Simulation summary

crystal	case	theory	distance from Cl to B (the 4 nearest B) [Å]	stretching force constant between Cl and B (the 4 nearest B) [eV/Å²]
c-BN	chlorine replacing nitrogen (Cl_N), defect charge of +2	r²SCAN	1.87	5.0